First-principles data

[MACE-MPA-0+D3(BJ) (machine-learned potential)] Ca3SSe2 (P-3m1): elastic constant C44 = 45.18 GPa, Poisson's ratio (Hill average) = 0.229, longitudinal speed of sound in a polycrystal = 5.495 km/s, transverse speed of sound in a polycrystal = 3.259 km/s, elastic Debye temperature = 369.9 K